First-principles data

Q: What does DFT-PBEsol give for La2Ir (P-3m1)?
A: The density of states within about 0.2 eV of the Fermi level is 0.826 states/eV per atom and the mean Fermi velocity is 4.009 10⁵ m/s.

Q: What does DFT-PBEsol give for neutral Vac_Al (next to 4 Sb) in ordered AlAs₀.₂Sb₀.₈ (I-4, #82) (40-atom supercell) (remark: doubtful: the moment doesn't fit the electron count, so bands are partly filled on this k-mesh)?
A: The net spin moment of the cell is 0.712 μB and the largest spin moment on one atom is 0.054 μB.

Q: What does r²SCAN+D3(BJ) give for SnV₃Se₈ (P-3m1, #164)?
A: The volume is 21.9 Å³ per atom.

Task: estimate the DFT-r2SCAN result for Ir_Ni in L12 Ni₃Mn (1/24 substitution).
Answer: substitution energy 0.16 eV

Q: What does DFT-r2SCAN give for the (010) surface of Ba2In2Bi2P (C2/m) (4.3 Å film)?
A: The work function is 3.37 eV.

Task: estimate the DFT-PBEsol result for RhLaAsO (P4/nmm, #129).
Answer: density of states within about 0.4 eV of the Fermi level 0.490 states/eV per atom

Task: estimate the DFT-PBEsol result for W substituting for Ta (14-fold site) in Ta3Cu2 (I4/mmm) (16.7% W).
Answer: density of states within about 0.4 eV of the Fermi level 0.520 states/eV per atom

Q: What does DFT (LDA) give for In₂AgSr(11-20) surface (R-3m, #166) (film thickness 9.3 Å)?
A: The work function is 3.91 eV.